Relaxed structures from a DFT study of the gas-phase oxidative addition RhCl(CO)2 + Cl2 → RhCl3(CO)2

They can include metastable forms and fragments. Learned potentials proposed many of the starting structures.

A free molecule (2 C, 3 Cl, 2 O and 1 Rh atoms, singlet), relaxed in ωB97X-D3(BJ):
8
pbc="F F F"
Rh -0.257 0.389 -0.4
C 0.6 -1.204 -0.257
O 1.132 -2.195 -0.182
C -0.243 0.841 1.536
O -0.23 1.086 2.633
Cl -2.347 -0.505 -0.096
Cl 1.671 1.612 -0.616
Cl -0.327 -0.023 -2.617

A free molecule (2 C, 3 Cl, 2 O and 1 Rh atoms, triplet), relaxed in ωB97X-D3(BJ):
8
pbc="F F F"
Rh 0 -0.001 0
C -1.045 -1.592 -0.524
O -1.641 -2.495 -0.822
C 1.044 1.591 0.524
O 1.639 2.496 0.821
Cl -1.352 1.319 -1.302
Cl -0.536 -0.374 2.199
Cl 1.89 -0.944 -0.897

The reactants' complex (2 C, 3 Cl, 2 O and 1 Rh atoms, singlet), relaxed in ωB97X-D3(BJ):
8
pbc="F F F"
Rh 0.135 -0.207 -0.351
C -0.148 0.192 1.456
O -0.33 0.451 2.55
C 1.08 -1.743 0.067
O 1.664 -2.693 0.282
Cl 0.398 -0.561 -2.616
Cl -1.795 2.903 -0.019
Cl -1.003 1.658 -1.368
